Computed values

formula, case, theory, remark, result
amorphous Al2O3 with 7.2 OH per nm², "reaction O-H* + Hf(NMe2)4 → O-Hf(NMe2)3* + HNMe2 (Hf(NMe2)4 = tetrakis(dimethylamido)hafnium) at a full inhibitor layer of acetylacetone (enol) (bound by Hacac + OH* → C5H7O2* + H2O; 3.6 per nm²), 1.11 nm² cell", HSE06-D3(BJ)//r²SCAN+rVV10, "not checked against measurements; from a constrained structure, not a true saddle; one patch of a glass that a learned potential made; the slab has a lower form", transition-state energy relative to the separated reactants 1.27 eV; activation barrier relative to the adsorbed state 2.01 eV
clean Ru(0001) surface, "reaction RuO4 → RuO3* + O* at a full inhibitor layer of aniline (bound by aniline → C6H6N* + ½ H2; 1.9 per nm²), less one molecule per cell,, 1.57 nm² cell", optB88-vdW//r²SCAN+rVV10, not checked against measurements; an unconfirmed saddle, "transition-state energy relative to the separated reactants -4.70 eV; change in transition-state energy due to the inhibitor (inhibited − uninhibited, most favorable site on each) -0.14 eV"
a-SiO2 slab with 4.1 surface OH per nm², "reaction O-[C3H9Si]* + ZnEt2 → O-ZnEt* + [C3H9Si]Et (ZnEt2 = diethylzinc) at a full inhibitor layer of (dimethylamino)trimethylsilane (bound by SiMe3(NMe2) + H* → SiC3H9* + C2H7N; 2.8 per nm²), 1.45 nm² cell", rev-vdW-DF2//r²SCAN+rVV10, not checked against measurements; one patch of a glass that a learned potential made; the slab has a lower form, "transition-state energy relative to the separated reactants 1.68 eV; activation barrier relative to the adsorbed state 2.14 eV; final-state energy with products adsorbed, relative to reactants at infinite separation -0.32 eV; reaction energy to the fully separated products, referenced to the separated reactants 0.15 eV"
bare W(110), "reaction MoCl5 → MoCl4* + Cl* at a full inhibitor layer of diethyl sulfide (bound by Et2S → C2H5S* + C2H5*; 2.7 per nm²), 1.48 nm² cell", rev-vdW-DF2//r²SCAN+rVV10, "not checked against measurements; from a constrained structure, not a true saddle; the inhibitors move aside, over an unknown barrier", "transition-state energy relative to the separated reactants -2.78 eV; activation barrier relative to the adsorbed state 0.72 eV; change in transition-state energy due to the inhibitor (inhibited − uninhibited, most favorable site on each) 3.36 eV"
amorphous HfO2 with 6.7 OH per nm², "reaction O-H* + Hf(MeCp)2Me2 → O-Hf(MeCp)Me2* + MeCpH (Hf(MeCp)2Me2 = dimethylbis(methylcyclopentadienyl)hafnium) at a full inhibitor layer of aniline (bound by aniline + OH* → C6H6N* + H2O; 4.2 per nm²), less one molecule per cell,, 1.19 nm² cell", HSE06-D3(BJ)//r²SCAN+rVV10, "not checked against measurements; a surface atom is drawn up, over an unknown barrier; an unconfirmed saddle; one patch of a glass that a learned potential made", "transition-state energy relative to the separated reactants 2.25 eV; activation barrier relative to the adsorbed state 3.16 eV; change in transition-state energy due to the inhibitor (inhibited − uninhibited, most favorable site on each) 2.42 eV"
bare Cu(111), "reaction HfCp(NMe2)3 → C11H22HfN3* + H* (by C-H scission; HfCp(NMe2)3 = (cyclopentadienyl)tris(dimethylamido)hafnium) at a full inhibitor layer of 1,2,4-triazole (bound by triazole → C2H2N3* + ½ H2; 5.4 per nm²), less one molecule per cell,, 1.48 nm² cell", optB88-vdW//r²SCAN+rVV10, "not checked against measurements; the inhibitors move aside, over an unknown barrier", "transition-state energy relative to the separated reactants -0.68 eV; activation barrier relative to the adsorbed state 0.77 eV; change in transition-state energy due to the inhibitor (inhibited − uninhibited, most favorable site on each) -0.15 eV; final-state energy with products adsorbed, relative to reactants at infinite separation -1.41 eV"
"NH2/NH-terminated amorphous Si3N4 (4.3 NH2/nm², 4.3 NH/nm²)", "reaction [C2H4S2]H* + HfCl4 → [C2H4S2]HfCl3* + HCl at a full inhibitor layer of 1,2-ethanedithiol (bound by ethanedithiol + NH2* → C2H5S2* + NH3; 3.4 per nm²), less one molecule per cell,, 1.16 nm² cell", rev-vdW-DF2//r²SCAN+rVV10, not checked against measurements; a lower path may exist; its edge-sharing tetrahedra may be unusually reactive; one patch of a glass that a learned potential made; the reference layer relaxed to a lower form; the slab has a lower form, transition-state energy relative to the separated reactants 0.28 eV; activation barrier relative to the adsorbed state 1.31 eV
clean Mo(110) surface, "reaction [C2H5O]* + Ru(EtCp)2 → EtCp* + [C2H5O]Ru(EtCp) (Ru(EtCp)2 = bis(ethylcyclopentadienyl)ruthenium) at a full inhibitor layer of ethanol (bound by EtOH → C2H5O* + ½ H2; 5.9 per nm²), 1.54 nm² cell", optB88-vdW//r²SCAN+rVV10, "not checked against measurements; a structure isn't fully relaxed; an inhibitor lifts off the surface, over an unknown barrier; from a constrained structure, not a true saddle", transition-state energy relative to the separated reactants 4.82 eV; activation barrier relative to the adsorbed state 5.66 eV
pristine TiN(100), "reaction [C4H4N]* + Ru(tmm)(CO)3 → [C4H4N]Ru(tmm)(CO)2* + CO (Ru(tmm)(CO)3 = tricarbonyl(trimethylenemethane)ruthenium) at a full inhibitor layer of pyrrole (bound by pyrrole → C4H4N* + ½ H2; 3.9 per nm²), 1.78 nm² cell", rev-vdW-DF2//r²SCAN+rVV10, "not checked against measurements; a higher saddle may lie on the way; from a constrained structure, not a true saddle", transition-state energy relative to the separated reactants 1.76 eV
hydroxylated wurtzite ZnO(0001) with 5.6×10¹⁴ cm⁻² bridging OH groups, "reaction O-H* + GaMe3 → O-GaMe2* + CH4 (first ligand exchange), 1.08 nm² cell", r²SCAN+rVV10, this method missed its lab check on barriers; the polar slab has an unscreened field, transition-state energy relative to the separated reactants -0.32 eV; reverse reaction barrier relative to the adsorbed product state 1.93 eV